formula & space group & case & functional & remark & result \\
\hline
m-hafnium dioxide & - & interstitial H neighboring O-site C (H$_{i}$–C$_{O}$), O sublattice position coordinated by 3 Hf atoms, mean separation 2.08 Å, total spin magnetization 0 μB (charge state +3), 1 μB (charge state +2), metastable state of the +2 defect & HSE06 & it has rearranged away from the named sites; one charge is never the lowest (negative U) & charge-state transition level (3+/2+) referenced to the VBM 4.61 eV; charge-state transition level (3+/2+) under the CBM 1.11 eV \\
4H-carborundum & - & Si-site In (In$_{Si}$), hexagonal Si site, spin moment 1 μB in charge state 0 and 0 μB in charge state -1 & DD-r2SCAN & - & charge-state transition level (0/−) referenced to the VBM 0.54 eV; charge-state transition level (0/−) under the CBM 2.96 eV \\
beta-trisilicon tetranitride & P6$_3$/m & Si-site B neighboring Si-site B (B$_{Si}$–B$_{Si}$), charge-state-specific ground-state geometry & DD-r2SCAN & the pair may not be bound; its two charges lie on unlike sites or axes; not checked against measurements & charge-state transition level (−/2−) referenced to the VBM 2.56 eV; pressure coefficient of the (-1/-2) transition level relative to the valence band maximum -2 meV/GPa; pressure coefficient of the energy separation from the (-1/-2) level up to the CBM 16 meV/GPa \\
interstitial Si inside the layer in free-standing monolayer 2H-WSe2 & - & - & rev-vdW-DF2 & the same atoms are lower as another defect; such values missed their lab check & charge-state transition level (+/0) referenced to the VBM -0.16 eV; charge-state transition level (+/0) under the CBM 1.76 eV; (+1/0) charge transition level relative to the vacuum level -5.48 eV; charge-state transition level (0/−) referenced to the VBM 1.98 eV; charge-state transition level (0/−) under the CBM -0.38 eV; (0/-1) charge transition level relative to the vacuum level -3.33 eV \\
rhombohedral molybdenum(IV) sulfide & - & S-site B (B$_{S}$), site 3a, first coordination shell 3 × Mo, average site–Mo distance 2.40 Å & HSE06 + a hydrogenic model with r2SCAN's band mass & - & charge-state transition level (0/−) referenced to the VBM 0.08 eV; charge-state transition level (0/−) under the CBM 1.25 eV \\